First-principles data

rev-vdW-DF2 predicts that the reaction Al(Me-amd)(C2H5)2* → Al(Me-amd)(C2H5)* + C2H5* on Al/Cu-terminated θ-CuAl2(101) (Me-amd: N,N'-dimethylacetamidinate) (remark: this method missed its lab check) has an E_a from the adsorbed reactant of 0.30 eV and a transition-state energy referenced to the vapor-phase reactant of -1.17 eV.
HSE06 gives a pair made of a nitrogen atom occupying an oxygen lattice site and a lithium atom occupying a gallium lattice site (NO–LiGa) in monoclinic gallium(III) oxide (charge +2, spin 1/2, on the Ga site with 4 O at a mean 1.84 Å and the O site with 3 Ga at a mean 1.87 Å, about C1 symmetry, nucleus: O with 1 N at 1.33 Å and 2 Ga at 2.17 to 2.22 Å, 1.33 Å from the atom with the most spin) an isotropic hyperfine parameter a for ¹⁷O of -28.4 MHz, a ¹⁷O dipolar hyperfine coupling T (A∥ = a_iso + 2T) of -32.0 MHz, a ¹⁷O quadrupole coupling constant of -13.0 MHz, a quadrupole asymmetry parameter of 0.22, a Voronoi spin population of the atom of 0.173 electrons and a local s-channel spin population (PAW-sphere projection) of 0.004 electrons.